1. one Cs atom on free-standing monolayer 1T-PtSe2 with two Se vacancies, one in each face and as close as they can be: rev-vdW-DF2 on r2SCAN+rVV10 geometries (remark: not checked against measurements) barrier to pass through the sheet from where it lands 3.55 eV
2. monoclinic hafnia, Zr_{Hf}–Ti_{Hf} pair, charge -2, spin 1, about C1 symmetry, nucleus: Hf with 7 O at 2.05 to 2.27 Å, 3.39 Å from the atom with the most spin: r2SCAN on HSE06 geometries net spin on the atom (in its Voronoi cell) 0.016 electrons
3. the reaction Ru(chd)* → Ru* + chd* on Al/Ru-terminated RuAl(110), chd: 1,3-cyclohexadiene: optB88-vdW//rev-vdW-DF2 (remark: this method puts whole depositions too far uphill) reaction energy (each species adsorbed separately) 0.32 eV
4. NH₂(ads) → NH(ads) + H(ads) on Si-terminated Mo₅Si₃(110): r2SCAN+rVV10//rev-vdW-DF2 (remark: the same calculation in rev-vdW-DF2 missed its lab check) activation barrier from the adsorbed reactant 1.38 eV